Computed values

calcium fluoride (CaF₂) (Fm-3m, No. 225), (100) cleavage, C1 (fluorite) structure, cleaved so that one plane's atoms go partly to each side, both faces ending in F by r2SCAN => longitudinal elastic constant normal to the plane 172 GPa